We ran HSE06 on PrSb3S6 (space group P2_1/m, no. 11) (remark: 4f levels left out) and found that its theoretical VBM–CBM gap is 1.52 eV. We ran r2SCAN on Ag2InAlTe4 (space group Pc) and found that its theoretical VBM–CBM gap is 1.13 eV. When HfO2 (space group P42/nmc) is calculated with DD-r2SCANH with spin-orbit coupling, the theoretical VBM–CBM gap is 7.15 eV. Experimentally, HfO2 (phase not stated) has a band gap of 6.0 eV. When Li3Be3As2P (space group P4/nmm) is calculated with HSE06, the theoretical VBM–CBM gap is 1.45 eV. When VSi2N4 (space group P6_3/mmc, no. 194) is calculated with HSE06, the theoretical VBM–CBM gap is 0.35 eV. We ran HSE06 on Ca2FePdH6 (space group C2/m, no. 12) and found that its theoretical VBM–CBM gap is 1.74 eV. When Ga3N2O2F11 (space group C2/m) is calculated with HSE06, the theoretical VBM–CBM gap is 5.29 eV. We ran DD-RSH-CAM with spin-orbit coupling on Sr3Zr2Ti(BO3)6 (space group P-1) and found that its theoretical VBM–CBM gap is 7.37 eV. We ran an optimally tuned hybrid with spin-orbit coupling on La3Sc2Al3O12 (space group Ia-3d) and found that its theoretical VBM–CBM gap is 6.30 eV.